Calculated properties

ZnAl₅V₂ (Cmmm) | MACE-MPA-0 (machine-learned potential) | Voigt–Reuss–Hill shear modulus: 70.47 GPa | Young's modulus (Voigt–Reuss–Hill average): 176.1 GPa | highest Gamma-point phonon wavenumber of the calculated cell: 338.0 cm⁻¹ | Poisson's ratio (Voigt–Reuss–Hill average): 0.250 | longitudinal wave velocity of the polycrystalline aggregate: 6.925 km/s | transverse wave speed c_T in a polycrystalline solid: 4.000 km/s
ordered Mg₀.₅Cd₀.₂₅Zn₀.₂₅O (P4̄m2) | PBEsol | Voigt–Reuss–Hill shear modulus: 34.15 GPa | Young's modulus (Voigt–Reuss–Hill average): 93.75 GPa | C11: 189.8 GPa | C12: 68.93 GPa | C13: 111.7 GPa
CoIrSi₂ (P2₁) | PBEsol | Voigt–Reuss–Hill shear modulus: 93.62 GPa | Young's modulus (Voigt–Reuss–Hill average): 250.7 GPa | Poisson's ratio (Voigt–Reuss–Hill average): 0.339 | longitudinal wave velocity of the polycrystalline aggregate: 6.009 km/s | transverse wave speed c_T in a polycrystalline solid: 2.967 km/s | Debye temperature from elastic constants: 433.2 K
FeLiCl₆ (P1̄) | PET-OMat-S (machine-learned potential) | Voigt–Reuss–Hill shear modulus: 5.68 GPa | Young's modulus (Voigt–Reuss–Hill average): 15.01 GPa | highest Gamma-point phonon wavenumber of the calculated cell: 324.1 cm⁻¹ | Poisson's ratio (Voigt–Reuss–Hill average): 0.321 | longitudinal wave velocity of the polycrystalline aggregate: 2.911 km/s | transverse wave speed c_T in a polycrystalline solid: 1.494 km/s
NiCoYB₂ (I4̄m2) | SevenNet-0 (machine-learned potential) | Voigt–Reuss–Hill shear modulus: 73.71 GPa | Young's modulus (Voigt–Reuss–Hill average): 188.8 GPa | C11: 294.5 GPa | C12: 92.81 GPa | C13: 90.90 GPa | C33: 184.1 GPa
TaHfAlO₆ (P4₂nm) | MACE-MPA-0+D3(BJ) (machine-learned potential) | Voigt–Reuss–Hill shear modulus: 108.2 GPa | Young's modulus (Voigt–Reuss–Hill average): 277.1 GPa | C11: 270.5 GPa | C12: 180.8 GPa | C13: 138.3 GPa | C33: 458.6 GPa
BiCuSrSe₃ (P2₁/m) | PET-OMAD-S+D3(BJ) (machine-learned potential) | Voigt–Reuss–Hill shear modulus: 25.57 GPa | Young's modulus (Voigt–Reuss–Hill average): 65.33 GPa | Poisson's ratio (Voigt–Reuss–Hill average): 0.278 | longitudinal wave velocity of the polycrystalline aggregate: 3.497 km/s | transverse wave speed c_T in a polycrystalline solid: 1.940 km/s | Debye temperature from elastic constants: 222.0 K
ordered Ga₀.₅Al₀.₅As (P2/m) | r2SCAN | Voigt–Reuss–Hill shear modulus: 42.28 GPa | Young's modulus (Voigt–Reuss–Hill average): 105.0 GPa | Poisson's ratio (Voigt–Reuss–Hill average): 0.242 | empirically predicted hardness H_V: 6.385 GPa | longitudinal wave velocity of the polycrystalline aggregate: 5.332 km/s
PtSrGe₂ (R3̄m) | MACE-MPA-0 (machine-learned potential) | Voigt–Reuss–Hill shear modulus: 23.75 GPa | Young's modulus (Voigt–Reuss–Hill average): 63.80 GPa | C11: 142.7 GPa | C12: 76.79 GPa | C13: 33.01 GPa | C33: 82.04 GPa
Pb₂BaI₆ (R3̄m) | rVV10 | Voigt–Reuss–Hill shear modulus: 6.44 GPa | Young's modulus (Voigt–Reuss–Hill average): 17.00 GPa | C11: 24.98 GPa | C12: 11.19 GPa | C13: 12.28 GPa
Ag₂RhZr (I4/mmm) | SevenNet-l3i5 (machine-learned potential) | Voigt–Reuss–Hill shear modulus: 29.08 GPa | Young's modulus (Voigt–Reuss–Hill average): 80.91 GPa | C11: 160.7 GPa | C12: 147.5 GPa | C13: 91.27 GPa | C33: 151.2 GPa
Cu₂GeS₃ (Imm2) | PET-OMAD-S (machine-learned potential) | Voigt–Reuss–Hill shear modulus: 29.48 GPa | Young's modulus (Voigt–Reuss–Hill average): 79.04 GPa | Poisson's ratio (Voigt–Reuss–Hill average): 0.341 | longitudinal wave velocity of the polycrystalline aggregate: 5.166 km/s | transverse wave speed c_T in a polycrystalline solid: 2.541 km/s | Debye temperature from elastic constants: 324.5 K; vs experiment: Cu2GeS3 (Cc): Debye temperature = 252 K; Cu2GeS3 (high-temperature cubic, F-43m): longitudinal speed of sound = 5.66 km/s (polycrystal, ultrasonic)